At the r²SCAN level, Ni2SeS in P-4m2 shows a net magnetization of 0.00 μ_B/atom. At the HSE06 level, InOCl in Pmmn shows a computed band gap of 3.81 eV. According to r2SCAN+rVV10, γ′-GaNi3 has a volume of 11.0 Å³/atom. At the PBE level, LaNaTe2 in R-3m shows a volume of 35.2 Å³/atom. At the r²SCAN level, PaInF6 in P-6 shows a net magnetization of 0.00 μ_B/atom. According to r²SCAN, Zn9Au8Na2 in R-3m has a ρ of 11.34 g/cm3, a formation energy ΔE_cp relative to the most competing phases of 27 meV/atom, a cohesive energy of 2.48 eV per atom and a N(E_F) of 0.26 per eV per atom. According to r²SCAN, ZrCa2NaF8 in P4/mmm has an enthalpy of formation of -3.85 eV per atom. According to PBE, OsW3 in Pm-3n has a ρ of 19.49 g/cm3, a formation energy ΔE_cp relative to the most competing phases of 70 meV/atom, a cohesive energy of 8.35 eV per atom and a N(E_F) of 0.96 per eV per atom. Measurements on OsW3 (phase not stated) find a density of 19.9 g/cm³ (approximate). At the r²SCAN level, FeCe2Sb4 in P-4m2 shows a ρ of 7.11 g/cm3, a formation energy ΔE_cp relative to the most competing phases of 39 meV/atom, a cohesive energy of 4.04 eV per atom and a N(E_F) of 0.45 per eV per atom. According to r²SCAN, Nb2PdLi3O4 in R-3m has an enthalpy of formation of -2.14 eV per atom. According to a learned potential, on a structure that the potential relaxed and DFT didn't, Cu3Se2S6 in R-3 has a MLIP-relaxed volume (no DFT relaxation) of 17.81 Å³/atom, a formation energy from a machine-learning potential on its own relaxed structure without DFT relaxation of -0.018 eV per atom and a machine-learned force field energy above the hull of competing phases (MLFF-optimised geometry, not optimised by DFT) of 122 meV/atom. At the r²SCAN level, BiCaF7 in P21212 shows a volume of 15.0 Å³/atom.